- Y2BiO5 (P21/c): r²SCAN (remark: has imaginary modes) most negative vibrational frequency of the lattice -369 cm^-1
- 1T-cobalt ditelluride: r²SCAN Tc (μ* = 0.10) 1.3 K, Tc (μ* = 0.16) 0.37 K
- Er-Pt-Sn compound ErPtSn (P-62m, #189): r²SCAN λ 0.22, proportion of the total e-ph coupling strength λ carried by the three lowest-lying branches 37 %, superconducting critical temperature Tc in the absence of 4f moments 0.00 K, SC transition temperature including gap anisotropy in the absence of 4f moments 0.00 K, electronic specific heat coefficient γ including electron-phonon enhancement 2.5 mJ/(K² mol of formula units), N(EF) for both spins 0.29 per eV per atom
- SrSi(AsO4)2 (C2/m, #12): r²SCAN atomic volume 12.5 Å³/atom
- BABF (P63/m, #176), at 300 K: r²SCAN median heat-carrier MFP 12 nm, median heat-carrier speed 2.6 km/s, median phonon scattering time for heat-carrying modes 5.2 ps
- RbGd2CuS4 (Cmcm): r2SCAN and PBEsol highest polar longitudinal optical phonon frequency 325 cm^-1
- yttrium magnesium scandium selenide YMgScSe4 (Imma, #74), at 300 K: r2SCAN+rVV10 lattice thermal conductivity 5.7 W/(m·K), isotopically pure κph 5.7 W/(m·K), lattice thermal conductivity at a grain size of 100 nm 3.0 W/(m·K), phonon thermal diffusivity Dph 3.8 mm²/s, CV/V 1.49 MJ/(m³ K), heat-capacity-weighted anharmonic linewidth-to-frequency ratio in percent 1.2
- zirconium cobalt phosphide ZrCoP (Pnma, #62), p-type conduction: r2SCAN + SOC (remark: The undoped crystal's own electrons and holes change the coefficient by 10 μV/K or more up to 10²¹ per cm³ at 300 K, up to 10²¹ at 600 K and up to 10²¹ at 900 K, and the second set's often at heavier doping and lower temperature too. Those values, of which some even have their sign reversed, hang on the overlap, and on giving electrons and holes the same relaxation time. r2SCAN can close a real gap. HSE06 gives these bands no gap) absolute Seebeck coefficient S(T = 300 K) at doping level N = 1e+18 cm⁻³ -18 uV/K, absolute Seebeck coefficient S(T = 300 K) at doping level N = 1e+19 cm⁻³ -18 uV/K, absolute Seebeck coefficient S(T = 300 K) at doping level N = 1e+20 cm⁻³ -9 uV/K, absolute Seebeck coefficient S(T = 300 K) at doping level N = 1e+21 cm⁻³ 52 uV/K
- ZnBe2Se3 (Cc), holes: HSE06 + SOC absolute Seebeck coefficient S(T = 600 K) at doping level N = 1e+18 cm⁻³ 596 uV/K, absolute Seebeck coefficient S(T = 600 K) at doping level N = 1e+19 cm⁻³ 399 uV/K, absolute Seebeck coefficient S(T = 600 K) at doping level N = 1e+20 cm⁻³ 213 uV/K, absolute Seebeck coefficient S(T = 600 K) at doping level N = 1e+21 cm⁻³ 84 uV/K
- K2ZnGe2O6 (C2221), electrons: HSE06 + SOC maximum PF/τ at 300 K 2.7 ×10¹⁰ W/(m K² s), maximum PF/τ at 600 K 7.4 ×10¹⁰ W/(m K² s), maximum PF/τ at 900 K 14 ×10¹⁰ W/(m K² s)
- TbNiGe2 (Cmcm): r²SCAN superconducting critical temperature Tc at μ* = 0.10 without 4f magnetic moments 1.3 K, superconducting critical temperature Tc at μ* = 0.16 without 4f magnetic moments 0.31 K
- magnesium cadmium zinc oxide Mg6CdZnO8 (P4/mmm, #123): r²SCAN constant-volume specific heat capacity at 298 K 0.694 J/(g K)
- perovskite YTiO3 (Pnma): r2SCAN+U relative change in cell parameter a (%) for a relative volume change of 1% 0.17, percent change in lattice parameter b per 1% change in volume 0.45, percent c-axis strain at 1% volumetric strain 0.38
- dihydroxyaluminum sodium carbonate (Imma, #74), at 300 K: r²SCAN median vg (heat carriers, highest-κ direction) 3.3 km/s, median lifetime of phonons carrying heat along the best-conducting direction 1.8 ps
- erbium manganese oxide Er2Mn2O7 (Fd-3m, #227): r2SCAN+U and HSE06 static relative permittivity 19.3
- SbB3O6 (C2): r²SCAN B–O nearest-neighbor distance 1.34 angstrom, Sb–O nearest-neighbor distance 1.97 angstrom
- strontium gold fluoride SrAuF6 (P-1, #2): r²SCAN mean phonon frequency ⟨ω⟩ for Sr atoms 105 cm^-1, mean phonon frequency ⟨ω⟩ for Au atoms 169 cm^-1, mean phonon frequency ⟨ω⟩ for F atoms 292 cm^-1
- potassium molybdenum sulfide KMo3S3 (P63/m, #176): r2SCAN + SOC (remark: The undoped crystal's own electrons and holes change the coefficient by 10 μV/K or more up to 10²⁰ per cm³ at 300 K, up to 10²⁰ at 600 K and up to 10²⁰ at 900 K, and the second set's often at heavier doping and lower temperature too. Those values, of which some even have their sign reversed, hang on the overlap, and on giving electrons and holes the same relaxation time. r2SCAN can close a real gap. HSE06 gives these bands no gap) intrinsic σ/τ along the a axis at 300 K 0.031 ×10¹⁸ per Ω m s, intrinsic σ/τ along the a axis at 600 K 0.037 ×10¹⁸ per Ω m s, intrinsic σ/τ along the a axis at 900 K 0.054 ×10¹⁸ per Ω m s, ratio of c-axis electrical conductivity to relaxation time at 300 K without doping 190 ×10¹⁸ per Ω m s, ratio of c-axis electrical conductivity to relaxation time at 600 K without doping 230 ×10¹⁸ per Ω m s, ratio of c-axis electrical conductivity to relaxation time at 900 K without doping 230 ×10¹⁸ per Ω m s
- Ga2GeS (I-42d, #122): r²SCAN largest component of the Pockels tensor 4.10 pm/V, largest product of the cubed refractive index and the Pockels coefficient 150 pm/V, max. EO figure of merit n³r/εr (εr parallel to the field) 9.75 pm/V
- vanadium(III) oxybromide (Pmmn, #59): r2SCAN+U+rVV10 V–O nearest-neighbor distance 1.96 angstrom, V–Br nearest-neighbor distance 2.52 angstrom
- praseodymium ruthenium phosphide PrRu2P2 (I4/mmm, #139): r²SCAN single-axis rms displacement u_rms (Pr, 298 K) 0.088 angstrom, single-axis rms displacement u_rms (Ru, 298 K) 0.082 angstrom, single-axis rms displacement u_rms (P, 298 K) 0.085 angstrom
- cesium selenide Cs2Se3 (Cmc21, #36): r2SCAN+rVV10 relative change in cell parameter a (%) for a relative volume change of 1% 0.35, percent change in lattice parameter b per 1% change in volume 0.20, percent c-axis strain at 1% volumetric strain 0.46
- double perovskite LiLa2SbO6: r²SCAN Fröhlich α (electrons) 3.17, electron polaron binding energy 203 meV, electron polaron effective mass 2.2 mₑ, average ħω_LO 61 meV
- lead orthosilicate (P-1, #2), electrons as charge carriers: r2SCAN + SOC maximum PF/τ at 300 K 12 ×10¹⁰ W/(m K² s), maximum PF/τ at 600 K 26 ×10¹⁰ W/(m K² s), maximum PF/τ at 900 K 35 ×10¹⁰ W/(m K² s)
- barium hafnium molybdenum oxide Ba3Hf2MoO9 (C2/m, #12): r2SCAN+U (remark: without LO-TO splitting) highest Γ-point phonon frequency 798 cm^-1
- calcium copper zinc arsenide Ca3Cu2Zn2As4 (P-3m1, #164), p-type conduction: r2SCAN + SOC (remark: The undoped crystal's own electrons and holes change the coefficient by 10 μV/K or more up to 10¹⁸ per cm³ at 300 K, up to 10¹⁹ at 600 K and up to 10²⁰ at 900 K, and the second set's often at heavier doping and lower temperature too. Those values hang on the gap, and on giving electrons and holes the same relaxation time. r2SCAN usually makes a gap too narrow. HSE06 gives these bands a gap of 0.61 eV) absolute Seebeck coefficient S(T = 900 K) at doping level N = 1e+18 cm⁻³ 32 uV/K, absolute Seebeck coefficient S(T = 900 K) at doping level N = 1e+19 cm⁻³ 75 uV/K, absolute Seebeck coefficient S(T = 900 K) at doping level N = 1e+20 cm⁻³ 140 uV/K
- BaSi7P10 (P1, #1): r²SCAN (remark: signs depend on the cell's orientation) piezoelectric coefficient d11 1.1 pC/N, piezoelectric coefficient d12 0.8 pC/N, piezoelectric coefficient d13 -1.8 pC/N, piezoelectric coefficient d14 0.1 pC/N, piezoelectric coefficient d15 5.2 pC/N, piezoelectric coefficient d16 0.1 pC/N
- Zn2SnSiAs4 (I-4, #82): r²SCAN phonon cut-off frequency ν_max 392 cm^-1, zone-center wavenumber νLO of the highest longitudinal mode 384 cm^-1, ⟨ωph⟩ 185 cm^-1, TD derived from the average phonon frequency 355 K, largest gap in the phonon spectrum 108 cm^-1, zero-point energy correction 34.4 meV/atom
- YNiIn (P-62m): r²SCAN ħω_p,a 3.0 eV, ωp (E ∥ c) 4.9 eV
- barium platinum silicide BaPtSi (P213, #198), electrons as charge carriers: HSE06 + SOC absolute Seebeck coefficient S(T = 300 K) at doping level N = 1e+18 cm⁻³ 7 uV/K, absolute Seebeck coefficient S(T = 300 K) at doping level N = 1e+19 cm⁻³ 7 uV/K, absolute Seebeck coefficient S(T = 300 K) at doping level N = 1e+20 cm⁻³ 7 uV/K, absolute Seebeck coefficient S(T = 300 K) at doping level N = 1e+21 cm⁻³ 2 uV/K
- cadmium zinc sulfide Cd4ZnS5 (R3m, #160), at 300 K: r²SCAN median heat-carrier MFP 100 nm, median heat-carrier speed 2.0 km/s, median phonon scattering time for heat-carrying modes 47 ps
- NaNiH3 (Pm-3m): r²SCAN average on-site force constant of Na 62 N/m, average on-site force constant of Ni 198 N/m, average on-site force constant of H 66 N/m